Calculated properties

| Formula | Space group | Theory | ρ × λ parallel to the c axis [10⁻¹⁶ Ω m²] |
|---|---|---|---|
| Ti3CN2 | P-3m1 | DFT-r2SCAN | 7.805 |